Calculated properties

At the r2SCAN+rVV10 level, a surface Mo atom (bonded to 10 Mo, and to O of the adsorbate; 0.2 Å above the adsorbate-free surface's top heavy atom; one of 2 alike) beside intact adsorbed Mo(CO)6 on clean (110) surface of molybdenum (surface concentration Γ = 0.89 nm⁻²) (remark: partly dissociated, with a bond stretched by over 18%) shows a shortest Mo–Mo bond of 2.61 angstrom, a longest Mo–Mo bond of 3.19 angstrom and a distance from surface Mo to the bonded O atom of the adsorbate of 2.35 angstrom.